Calculated properties

crystal & space group & system & functional & remark & result \\
\hline
HfO$_{2}$ on (001) silicon & - & Si atom (bonded to 2 O at 1.63 to 1.64 Å and 2 Si at 2.33 Å; bonded to the added O; 0.6 Å into the Si from the interface) at a Si dangling bond (backed by two Si and one O) with added OH (charge 0; 0.4 Å into the amorphous HfO2 from the interface) in a stack & r2SCAN ΔSCF on HSE06 geometries & atoms' shifts narrowly missed their lab check; one small model of the interface; the frozen core made Si's shifts 12% too large in test molecules & Si 2p CLS vs. the average BE inside defect-free Si 1.34 eV \\
SiO$_{2}$ on (110) silicon & - & Si atom (bonded to 1 H at 1.55 Å, 1 O at 1.73 Å and 3 Si at 2.41 to 2.46 Å; bonded to the added H; 0.6 Å into the Si from the interface) at interstitial H (charge -1; 0.3 Å into the Si from the interface) in a stack & PBEsol ΔSCF on HSE06 geometries & atoms' shifts narrowly missed their lab check; one small model of the interface; the frozen core made Si's shifts 12% too large in test molecules & E$_{B}$(Si 2p, with defect) − E$_{B}$(Si 2p, same atom without defect) -0.77 eV; initial-state component of the Si 2p CLS vs. the same atom in the defect-free cell -0.76 eV; ΔE$_{B}$^final(Si 2p), screening term only, vs. the same atom without the defect -0.01 eV \\
HfO$_{2}$/SiO$_{2}$ (IL)/Si(001) & - & Si atom (bonded to 4 O at 1.60 to 1.63 Å; 3.9 Å from the defect's centre; 1.7 Å into the amorphous SiO2 from the SiO2/HfO2 interface nearest the channel's upper face) at interstitial O (charge 0; 1.1 Å into the amorphous SiO2 from the Si/SiO2 interface at the channel's upper face) in a stack & HSE06 ΔSCF & atoms' shifts narrowly missed their lab check; one small model of the interface; atoms move off their sites; the frozen core made Si's shifts 12% too large in test molecules & E$_{B}$(Si 2p, with defect) − E$_{B}$(Si 2p, same atom without defect) -0.05 eV \\
HfO$_{2}$ (monoclinic, (001) orientation) on SiO$_{2}$ (amorphous) & - & Si atom (bonded to 3 O at 1.67 to 1.74 Å and 1 Hf at 2.82 Å; 1.3 Å from the defect's centre; 0.7 Å into the amorphous SiO2 from the interface) at an O vacancy (charge 0; 0.6 Å into the amorphous SiO2 from the interface) in a stack & HSE06 ΔSCF & atoms' shifts narrowly missed their lab check; one small model of the interface; the frozen core made Si's shifts 12% too large in test molecules & E$_{B}$(Si 2p, with defect) − E$_{B}$(Si 2p, same atom without defect) -1.15 eV \\
Si$_{3}$N$_{4}$ on polar-face Al$_{0.25}$Ga$_{0.75}$N & - & Si atom (bonded to 1 H at 1.42 Å and 3 N at 1.75 to 1.78 Å; bonded to the added H; 5.7 Å into the amorphous Si3N4 from the interface at the metal face (0001) of Al0.25Ga0.75N) at interstitial H (charge -1; 5.4 Å into the amorphous Si3N4 from the interface at the N face (000-1) of Al0.25Ga0.75N) in a stack & HSE06 ΔSCF & atoms' shifts narrowly missed their lab check; one small model of the interface; includes a wider rearrangement of the stack; the frozen core made Si's shifts 12% too large in test molecules & Si 2p CLS vs. mean BE inside defect-free a-Si$_{3}$N$_{4}$ -1.08 eV \\
bilayer of a-Al$_{2}$O$_{3}$ on top of a-SiO$_{2}$ & - & Si atom (bonded to 1 H at 1.48 Å and 3 O at 1.58 to 1.66 Å; bonded to the added H; 0.2 Å into the amorphous Al2O3 from the interface) at an O vacancy with added 2 H (charge 0; 0.8 Å into the amorphous Al2O3 from the interface) in a stack & HSE06 ΔSCF & atoms' shifts narrowly missed their lab check; one small model of the interface; the frozen core made Si's shifts 12% too large in test molecules & E$_{B}$(Si 2p, with defect) − E$_{B}$(Si 2p, same atom without defect) 0.21 eV \\
monoclinic HfO2 & P21/c & Ba on Hf's site next to Si on Hf's site, charge -2, atom: Si with 5 O at 1.65 to 1.89 Å, part of the defect & HSE06 ΔSCF on r2SCAN geometries & such values missed their lab check; the frozen core may make Si's shifts 10 to 20% too large & ΔE$_{B}$(Si 2p) relative to Si_Hf (q = 0) -0.46 eV \\
pseudomorphic Si on Si0.75Ge0.25(001) & - & Si atom (bonded to 1 H at 1.67 Å, 3 Si at 2.34 Å and 1 Ge at 2.59 Å; bonded to the added H; 7.8 Å into the Si0.75Ge0.25 from the other interface) at interstitial H (charge -1; 7.7 Å into the Si0.75Ge0.25 from the interface) in a stack & HSE06 ΔSCF & atoms' shifts narrowly missed their lab check; one small model of the interface; the frozen core made Si's shifts 12% too large in test molecules & Si 2p core-level shift relative to the mean binding energy inside defect-free Si$_{0.75}$Ge$_{0.25}$ -0.42 eV \\
SiO2 on 4H-SiC(11-20) & - & Si atom (bonded to 3 O at 1.62 to 1.63 Å and 1 Si at 2.35 Å; 1.3 Å from the defect's centre; 5.1 Å into the amorphous SiO2 from the interface) at an O vacancy (charge 0; 4.4 Å into the amorphous SiO2 from the interface) in a stack & HSE06 ΔSCF & atoms' shifts narrowly missed their lab check; one small model of the interface; the frozen core made Si's shifts 12% too large in test molecules; includes this model's interface dipole & Si 2p core-level shift (CLS) referenced to the average binding energy inside the 4H-SiC with the defect absent 1.70 eV \\
Si2N2O on Si(001) & - & Si atom (bonded to 1 F at 1.57 Å, 1 O at 1.66 Å and 2 N at 1.69 to 1.74 Å; bonded to the added F; 3.4 Å into the amorphous Si2N2O from the interface) at a Si dangling bond (backed by two N and one O) with added F (charge 0; 3.2 Å into the amorphous Si2N2O from the interface) in a stack & PBEsol ΔSCF on HSE06 geometries & atoms' shifts narrowly missed their lab check; one small model of the interface; the frozen core made Si's shifts 12% too large in test molecules & E$_{B}$(Si 2p, with defect) − E$_{B}$(Si 2p, same atom without defect) 1.06 eV; initial-state component of the Si 2p CLS vs. the same atom in the defect-free cell 0.88 eV; ΔE$_{B}$^final(Si 2p), screening term only, vs. the same atom without the defect 0.18 eV \\
Si$_{3}$N$_{4}$ on (001) silicon & - & Si atom (bonded to 4 Si at 2.32 to 2.37 Å; 3.2 Å from the defect's centre; 7.9 Å into the Si from the other interface) at interstitial H (charge +1; 8.3 Å into the Si from the interface) in a stack & r2SCAN ΔSCF on HSE06 geometries & atoms' shifts narrowly missed their lab check; one small model of the interface; the frozen core made Si's shifts 12% too large in test molecules & Si 2p CLS vs. the average BE inside defect-free Si 0.39 eV \\
SiO$_{2}$ film on Si$_{3}$N$_{4}$ & - & Si atom (bonded to 3 O at 1.61 to 1.65 Å and 1 Si at 2.43 Å; 1.3 Å from the defect's centre; 5.3 Å into the amorphous SiO2 from the other interface) at an O vacancy (charge 0; 5.2 Å into the amorphous SiO2 from the interface) in a stack & PBEsol ΔSCF on HSE06 geometries & atoms' shifts narrowly missed their lab check; one small model of the interface; the frozen core made Si's shifts 12% too large in test molecules & E$_{B}$(Si 2p, with defect) − E$_{B}$(Si 2p, same atom without defect) -0.52 eV; initial-state component of the Si 2p CLS vs. the same atom in the defect-free cell -0.06 eV; ΔE$_{B}$^final(Si 2p), screening term only, vs. the same atom without the defect -0.46 eV \\
pseudomorphic Si0.5Ge0.5 on Si(001) & - & Si atom (bonded to 2 Si at 2.35 to 2.61 Å and 2 Ge at 2.40 to 2.48 Å; 2.0 Å from the defect's centre; 4.6 Å into the Si0.5Ge0.5 from the interface) at a Si vacancy (charge -2; 3.5 Å into the Si0.5Ge0.5 from the interface) in a stack & r2SCAN ΔSCF on HSE06 geometries & atoms' shifts narrowly missed their lab check; one small model of the interface; the frozen core made Si's shifts 12% too large in test molecules & Si 2p core-level shift relative to the mean binding energy inside defect-free Si$_{0.5}$Ge$_{0.5}$ -0.69 eV \\
HfO$_{2}$/SiO$_{2}$ dielectric stack on the (001) surface of Si$_{0.5}$Ge$_{0.5}$ constrained in plane to the Si lattice constant & - & Si atom (bonded to 3 O at 1.62 to 1.67 Å and 1 Si at 2.50 Å; 1.4 Å from the defect's centre; 2.4 Å into the amorphous SiO2 from the Si0.5Ge0.5/SiO2 interface at the channel's upper face) at an O vacancy (charge 0; 2.3 Å into the amorphous SiO2 from the Si0.5Ge0.5/SiO2 interface at the channel's upper face) in a stack & HSE06 ΔSCF & atoms' shifts narrowly missed their lab check; one small model of the interface; the alloy is an ordered stand-in; the frozen core made Si's shifts 12% too large in test molecules; includes this model's interface dipole & Si 2p core-level shift relative to the mean binding energy inside defect-free Si$_{0.5}$Ge$_{0.5}$ 3.13 eV \\
amorphous SiO$_{2}$ layer between (0001)-oriented ruthenium electrodes with an additional 1.1 oxygen atoms per square nanometre & - & added Si atom (bonded to 9 Ru at 2.48 to 2.82 Å; in the electrode's outer plane) at Si on Ru's site (in the electrode's outer plane) in a stack & PBEsol ΔSCF on r2SCAN geometries & atoms' shifts narrowly missed their lab check; one small model of the interface; the shift's zero is unsure by a few tenths of an eV; the frozen core made Si's shifts 12% too large in test molecules & Si 2p core-level shift (CLS) referenced to the average binding energy 3 to 5.5 Å from the metal in amorphous SiO$_{2}$ with the defect absent -3.52 eV; Si 2p ΔBE, initial-state part (ref. mean line 3–5.5 Å from the metal in defect-free a-SiO$_{2}$) -0.96 eV; final-state binding-energy shift ΔE$_{final}$ of Si 2p w.r.t. the site average in pristine a-SiO$_{2}$ at a distance of 3 to 5.5 Å from the metal -2.56 eV \\
C & Fd-3m & Mg on C's site next to Si on C's site, charge 0, atom: Si with 6 C at 1.82 to 2.27 Å and 1 Mg at 2.20 Å, part of the defect & HSE06 ΔSCF on r2SCAN geometries & such values missed their lab check; one k-point can split like atoms by about 0.3 eV; the frozen core may make Si's shifts 10 to 20% too large & ΔE$_{B}$(Si 2p) relative to Si_C (q = 0) 0.52 eV \\
Si4O5N2 on Si(001) & - & Si atom (bonded to 1 O at 1.59 Å and 3 Si at 2.35 to 2.36 Å; bonded to the added O; 0.9 Å into the Si from the interface) at a Si dangling bond (backed by three Si, a model of the Pb1 centre) with added O (charge -1; 0.2 Å into the Si from the interface) in a stack & r2SCAN ΔSCF on HSE06 geometries & atoms' shifts narrowly missed their lab check; one small model of the interface; the frozen core made Si's shifts 12% too large in test molecules & Si 2p CLS vs. the average BE inside defect-free Si 0.04 eV \\
o-phase Hf$_{0.5}$Zr$_{0.5}$O$_{2}$(100) on an amorphous SiO$_{2}$ layer & - & Si atom (bonded to 4 O at 1.58 to 1.69 Å; 2.6 Å from the defect's centre; 0.9 Å into the amorphous SiO2 from the interface) at an O vacancy (charge +2; 0.4 Å into the orthorhombic Hf0.5Zr0.5O2 from the interface) in a stack & PBEsol ΔSCF on HSE06 geometries & atoms' shifts narrowly missed their lab check; one small model of the interface; the alloy is an ordered stand-in; the frozen core made Si's shifts 12% too large in test molecules & E$_{B}$(Si 2p, with defect) − E$_{B}$(Si 2p, same atom without defect) 0.73 eV; initial-state component of the Si 2p CLS vs. the same atom in the defect-free cell 0.64 eV; ΔE$_{B}$^final(Si 2p), screening term only, vs. the same atom without the defect 0.09 eV \\
hexagonal boron nitride & - & Al incorporated on the B sublattice complexed with Si incorporated on the B sublattice, at the measured lattice, charge +1, atom: Si with 4 N at 1.63 to 1.98 Å, part of the defect & r2SCAN ΔSCF & such values missed their lab check; the frozen core may make Si's shifts 10 to 20% too large & ΔE$_{B}$(Si 2p) relative to Si_B (q = +1) -0.37 eV; initial-state term of ΔE$_{B}$(Si 2p) (reference: Si on the B site, defect charge +1) -0.36 eV; final-state screening term in ΔE$_{B}$(Si 2p) relative to Si_B(q = +1) -0.01 eV \\
SiO$_{2}$ on strained Si$_{0.5}$Ge$_{0.5}$(001) lattice-matched in plane to Si & - & Si atom (bonded to 3 O at 1.62 to 1.66 Å and 1 Si at 2.47 Å; 1.3 Å from the defect's centre; 5.6 Å into the amorphous SiO2 from the interface) at an O vacancy (charge 0; 5.6 Å into the amorphous SiO2 from the interface) in a stack & PBEsol ΔSCF on HSE06 geometries & atoms' shifts narrowly missed their lab check; one small model of the interface; the alloy is an ordered stand-in; a final state kept from drawing electrons into an empty level; the frozen core made Si's shifts 12% too large in test molecules & E$_{B}$(Si 2p, with defect) − E$_{B}$(Si 2p, same atom without defect) -0.52 eV; initial-state component of the Si 2p CLS vs. the same atom in the defect-free cell -0.04 eV; ΔE$_{B}$^final(Si 2p), screening term only, vs. the same atom without the defect -0.48 eV \\
SiO$_{2}$ on strained Si$_{0.75}$Ge$_{0.25}$(110) lattice-matched in plane to Si & - & Si atom (bonded to 4 O at 1.57 to 1.74 Å; 2.3 Å from the defect's centre; 2.3 Å into the amorphous SiO2 from the interface) at interstitial H (charge +1; 1.2 Å into the amorphous SiO2 from the interface) in a stack & PBEsol ΔSCF on HSE06 geometries & atoms' shifts narrowly missed their lab check; one small model of the interface; the frozen core made Si's shifts 12% too large in test molecules; includes this model's interface dipole & Si 2p core-level shift relative to the mean binding energy inside defect-free Si$_{0.75}$Ge$_{0.25}$ 4.39 eV; initial-state term of the Si 2p XPS chemical shift, measured from the mean peak position within the Si$_{0.75}$Ge$_{0.25}$ layer of the defect-free model 2.40 eV; Si 2p final-state shift vs. the average peak position in the interior of the pristine Si$_{0.75}$Ge$_{0.25}$ 1.99 eV \\
Hf$_{0.5}$Zr$_{0.5}$O$_{2}$/SiO$_{2}$ (IL)/Si(001) & - & Si atom (bonded to 3 O at 1.69 to 1.78 Å and 1 Zr at 3.26 Å; 1.3 Å from the defect's centre; 0.7 Å into the amorphous SiO2 from the SiO2/Hf0.5Zr0.5O2 interface nearest the channel's lower face) at an O vacancy (charge 0; 0.1 Å into the amorphous Hf0.5Zr0.5O2 from the SiO2/Hf0.5Zr0.5O2 interface nearest the channel's lower face) in a stack & PBEsol ΔSCF on HSE06 geometries & atoms' shifts narrowly missed their lab check; one small model of the interface; a final state kept from drawing electrons into an empty level; the frozen core made Si's shifts 12% too large in test molecules & E$_{B}$(Si 2p, with defect) − E$_{B}$(Si 2p, same atom without defect) -1.08 eV; initial-state component of the Si 2p CLS vs. the same atom in the defect-free cell -0.53 eV; ΔE$_{B}$^final(Si 2p), screening term only, vs. the same atom without the defect -0.55 eV \\
4H-carborundum & - & Pt incorporated on the Si sublattice, 4H polytype, charge +2, on the Si site with 4 C at 1.89 to 1.90 Å, atom: Si with 4 C at 1.87 to 1.91 Å, 3.1 Å from the defect & HSE06 ΔSCF on r2SCAN geometries & such values missed their lab check; the frozen core may make Si's shifts 10 to 20% too large & Si 2p core-level shift relative to the same site in the perfect crystal 0.81 eV; Si 2p core-level binding energy shift relative to the average over Si sites in the perfect crystal 0.83 eV \\
diamond-cubic germanium & Fd$\bar{3}$m & substitutional Ga impurity complexed with a substitutional Si impurity, at the measured lattice, charge -1, atom: Si with 1 Ga at 2.38 Å and 3 Ge at 2.40 Å, part of the defect & PBEsol ΔSCF on r2SCAN geometries & such values missed their lab check; one k-point can split like atoms by about 0.3 eV; the frozen core may make Si's shifts 10 to 20% too large & ΔE$_{B}$(Si 2p) relative to Si_Ge (q = 0) -0.51 eV \\
ZrO$_{2}$/SiO$_{2}$ (IL)/Si(001) & - & Si atom (bonded to 3 O at 1.62 to 1.67 Å and 1 Si at 2.51 Å; 1.4 Å from the defect's centre; 2.4 Å into the amorphous SiO2 from the Si/SiO2 interface at the channel's upper face) at an O vacancy (charge 0; 2.2 Å into the amorphous SiO2 from the Si/SiO2 interface at the channel's upper face) in a stack & r2SCAN ΔSCF on HSE06 geometries & atoms' shifts narrowly missed their lab check; one small model of the interface; the frozen core made Si's shifts 12% too large in test molecules; includes this model's interface dipole & Si 2p CLS vs. the average BE inside defect-free Si 3.20 eV \\
monoclinic zirconium oxide & P2$_{1}$/c & Si incorporated on the Zr sublattice complexed with Y incorporated on the Zr sublattice, charge -1, atom: Si with 4 O at 1.64 to 1.70 Å, part of the defect & r2SCAN ΔSCF & such values missed their lab check; the frozen core may make Si's shifts 10 to 20% too large & ΔE$_{B}$(Si 2p) relative to Si_Zr (q = 0) -0.31 eV; initial-state term of ΔE$_{B}$(Si 2p) (reference: Si on the Zr site, defect charge 0) -0.37 eV; final-state screening term in ΔE$_{B}$(Si 2p) relative to Si_Zr(q = 0) 0.06 eV \\
a-SiO$_{2}$/a-InGaZnO$_{4}$ stack (model 2) & - & Si atom (bonded to 1 F at 1.57 Å and 3 O at 1.61 to 1.64 Å; bonded to the added F; 5.8 Å into the amorphous SiO2 from the other interface) at an O vacancy with added 2 F (charge 0; 5.3 Å into the amorphous SiO2 from the interface) in a stack & r2SCAN ΔSCF on HSE06 geometries & atoms' shifts narrowly missed their lab check; one small model of the interface; the frozen core made Si's shifts 12% too large in test molecules & E$_{B}$(Si 2p, with defect) − E$_{B}$(Si 2p, same atom without defect) 0.20 eV \\
HfO$_{2}$/SiO$_{2}$ dielectric stack on the (001) surface of Si$_{0.75}$Ge$_{0.25}$ constrained in plane to the Si lattice constant & - & Si atom (bonded to 1 H at 1.48 Å, 2 Si at 2.35 Å and 1 Ge at 2.39 Å; bonded to the added H; 1.5 Å into the Si0.75Ge0.25 from the Si0.75Ge0.25/SiO2 interface at the channel's upper face) at a Si vacancy with added 2 H (charge 0; 2.5 Å into the Si0.75Ge0.25 from the Si0.75Ge0.25/SiO2 interface at the channel's upper face) in a stack & HSE06 ΔSCF & atoms' shifts narrowly missed their lab check; one small model of the interface; the alloy is an ordered stand-in; the frozen core made Si's shifts 12% too large in test molecules & Si 2p core-level shift relative to the mean binding energy inside defect-free Si$_{0.75}$Ge$_{0.25}$ -0.19 eV \\
SiO$_{2}$ on polar-face GaN & - & Si atom (bonded to 3 O at 1.60 to 1.97 Å and 1 Si at 2.39 Å; 0.9 Å from the defect's centre; 2.0 Å into the amorphous SiO2 from the interface at the N face (000-1) of GaN) at an O vacancy (charge 0; 2.7 Å into the amorphous SiO2 from the interface at the N face (000-1) of GaN) in a stack & PBEsol ΔSCF on HSE06 geometries & atoms' shifts narrowly missed their lab check; one small model of the interface; the frozen core made Si's shifts 12% too large in test molecules & E$_{B}$(Si 2p, with defect) − E$_{B}$(Si 2p, same atom without defect) 0.03 eV; initial-state component of the Si 2p CLS vs. the same atom in the defect-free cell 0.31 eV; ΔE$_{B}$^final(Si 2p), screening term only, vs. the same atom without the defect -0.28 eV \\